First-principles data

Formula  Space group  Case  Functional  Remark  Result
Hg4SSeTe2  No. 82  (100) plane strained biaxially by +0.8%  PBEsol  -  cell volume per atom 30.8 A^3/atom
ScMnGe  No. 62  -  SevenNet-l3i5 (machine-learned potential)  not the ground state  formation energy -0.57 eV atom⁻¹
AsS2  No. 205  -  r2SCAN+D3(BJ)  -  N(E) within ~0.4 eV of E_F 0.659 states/eV per atom; structural energy difference relative to the C2/m form 311.1 meV/atom
Pt4Cu3Al  No. 139  (001) plane strained biaxially by +2%  AM05  -  N(E) within ~0.2 eV of E_F 0.361 states/eV per atom
W2MoS6  -  nanosheet  PBEsol  -  formation energy -0.93 eV atom⁻¹
Hf4Mn  Ibam  -0.5% biaxial strain in the (001) plane  BEEF-vdW  -  net magnetic moment μ 0.12 μB per atom
Li8SnSiO8  No. 38  -  LDA+U  -  conduction-band effective mass 0.67 m₀
CsFeI3  No. 194  (0001)-layered antiferromagnetic order  r²SCAN  -  cell volume per atom 39.9 A^3/atom
ScZrBi  No. 139  (110) plane strained biaxially by -1.5%  PBEsol  -  calculated band gap E_g 0.00 eV
LiSmPd2P2  No. 164  uniaxially strained by +2.4% along [1-100], zero transverse strain  PBEsol  -  calculated band gap E_g 0.00 eV
Ta3Ti2W3  No. 71  -  PET-OMat-S (machine-learned potential)  -  bulk modulus 190 GPa
Cr2FeGaN  No. 123  -  MACE-MPA-0 (machine-learned potential)  -  bulk modulus 159 GPa
HfZr2TiN4  No. 5  -  HSE06  -  calculated band gap E_g 0.00 eV
In7GaP5Sb3  No. 160  (0001) plane strained biaxially by -0.75%  r²SCAN  -  cell volume per atom 28.1 A^3/atom
NbWMn4  No. 164  -  MACE-MPA-0 (machine-learned potential)  -  G_Hill 73.39 GPa; Hill Young's modulus E_H 197.2 GPa; C11 317.4 GPa; C12 159.6 GPa; C13 157.8 GPa; C33 304.7 GPa
ordered Sn1.5Si1.5C4  No. 160  -  MACE-MPA-0 (machine-learned potential)  -  cell volume per atom 12.3 A^3/atom